Simulation summary

At the r2SCAN + SOC level, trigonal Sn2AgCoSc2 in P3m1, #156 shows a magneto-crystalline anisotropy energy density K_MCA of 0.12 MJ/m³ and a magnetocrystalline energy of 0.087 meV per magnetic atom.